DFT results

1. Mo₂TaS₆ (space group Cm), atomically thin sheet, number of layers: 1: vdW-DF-cx computed energy band gap 0.0 eV
2. PtFeMnTi (space group F4̄3m), neutral Pt_Fe, 32-atom simulation cell: N12 density of states N(E) averaged over approximately EF ± 0.4 eV 0.755 states/eV per atom, DOS spin polarization near EF 2.43 %, cell spin magnetic moment 39.07 Bohr magnetons, largest single-site spin moment (m_max) 3.300 Bohr magnetons
3. Au₆SrSi (space group R3̄m), (101̄0) surface, d_slab = 3.9 Å: r2SCAN+rVV10 vacuum work function 4.2 eV
4. InNb₅ (space group P4/mmm), neutral V_Nb (next to 14 Nb), in the indium-rich limit, using a cell of 24 atoms: LDA (remark: doubtful: it includes the strain energy of another functional's geometry) ΔEf 4.3 eV
5. Ag₂Ca₄Sr (space group P2₁/m), neutral V_Sr, relative to the pure elements, supercell of 28 atoms: PBEsol ΔEf 1.4 eV
6. Zn₃Cu₂Ni (space group P4/mmm), (110) surface, d_slab = 5.6 Å: PBEsol (remark: doubtful) density of states N(E) averaged over approximately EF ± 0.2 eV 0.395 states/eV per atom
7. SrAl, (11-20) film, about 9 Å thick, with Ga for the outermost Al: BEEF-vdW vacuum work function 3.3 eV
8. Pb2O3, (001) film, about 9 Å thick, with Ge for the outermost Pb: HISS computed energy band gap 0.6 eV
9. Zn₂CdMg₂O₅ (space group C2), neutral V_Mg, 30-atom simulation cell: r2SCAN cell spin magnetic moment 2 Bohr magnetons, largest single-site spin moment (m_max) 0.367 Bohr magnetons
10. V₇Ti (space group R3̄m), neutral v_V (next to 1 Ti and 13 V), 32-atom simulation cell: r2SCAN density of states N(E) averaged over approximately EF ± 0.4 eV 1.458 states/eV per atom
11. Y4ZnGa3 (space group Pmm2), neutral Zn-on-Y antisite (next to 6 Ga and 1 Zn), 32-atom cell: r2SCAN density of states N(E) averaged over approximately EF ± 0.4 eV 0.766 states/eV per atom
12. L12 Rh₃Nb, Pt_Rh, doped with 3.7% platinum: optPBE-vdW density of states N(E) averaged over approximately EF ± 0.4 eV 0.621 states/eV per atom
13. Pt₇Mg₃ (space group C2/m), (100) surface, d_slab = 6.9 Å: HSE06 vacuum work function 4.2 eV
14. Ga₂Ni₄TiSc (space group Amm2): HSE06 density of states N(E) averaged over approximately EF ± 0.4 eV 0.510 states/eV per atom
15. PdNi2Al3 (space group P4/mmm): HISS density of states N(E) averaged over approximately EF ± 0.2 eV 0.264 states/eV per atom
16. TaSnHfSe₆ (space group R3): HSE06+D3(BJ) (remark: doubtful: it includes the strain energy of another functional's geometry) ΔH_mix relative to Hf₂TaSe₆ (R3̄) and Sn₂TaSe₆ (R3̄) 11.97 meV/atom
17. GaTa₂ (space group I4/mmm): PET-OMAD-S (machine-learned potential) cell volume per atom 17 A^3/atom
18. Ca₃AsP₂ (space group P6̄2m), neutral Nᵢ, relative to the pure elements, supercell of 36 atoms: PBEsol ΔEf 0.2 eV
19. Sn₂Ni₂Cu₃Ag (space group R3̄m): PBEsol formation energy 0.0 eV/atom
20. Al₂Ti₆N (space group Fm3̄m), neutral V_Ti, 36-atom simulation cell: TASK density of states N(E) averaged over approximately EF ± 0.4 eV 0.844 states/eV per atom
21. Hf2Nb16C15 (space group P1), far pair: PBEsol density of states N(E) averaged over approximately EF ± 0.4 eV 0.306 states/eV per atom
22. IrPt7 (space group Fm-3m), neutral Pt vacancy (next to 12 Pt), 32-atom cell, Pt-rich: PET-OMAD-S (machine-learned potential) ΔEf 0.7 eV
23. MoTiGe₄ (space group F222), (110) surface, d_slab = 8.5 Å: PBEsol electron affinity (EA) 4.1 eV
24. Zn₃Ni₂PtZr₃ (space group P6̄2m): HISS density of states N(E) averaged over approximately EF ± 0.2 eV 0.506 states/eV per atom